Compound  Symmetry  Theory  Bulk modulus [GPa]
NaH3NBr  P2_1  MACE-MPA-0+D3(BJ) (machine-learned potential)  18